Simulation summary

| Compound | Symmetry | System | Theory | Remark | Work function [eV] | experiment |
|---|---|---|---|---|---|---|
| Rh2O3(II)-type iron(III) oxide | - | (100) surface plane, 3.4 Å film | r2SCAN meta-GGA | - | 5.53 | Fe2O3 (R-3c): work function 5.4 eV |
| Ti2Mo | I4/mmm | (001) surface, 4.7 Å film | r2SCAN meta-GGA | - | 3.43 | - |
| CuNi₂Ru | No. 187 | (11-20) surface plane, 3.8 Å film | PBEsol+SOC | - | 4.61 | - |
| Ir2B3 | P63/mmc | (10-10) surface, 5.4 Å film | HSE06 hybrid DFT | doubtful | 5.30 | - |
| Sn₃Y | - | film with its surfaces parallel to the (111) planes, about 11 Å thick | AM05 | - | 3.61 | - |
| Co4PdNi | P-6m2 | (11-20) surface, 3.8 Å film | WC | - | 4.25 | - |
| CrMoW | No. 156 | (11-20) surface plane, 4.3 Å film | HSEsol+SOC | - | 4.74 | - |
| Fe2IrRh6 | C2/m | (001) surface, 12.9 Å film | HSEsol | doubtful | 4.98 | - |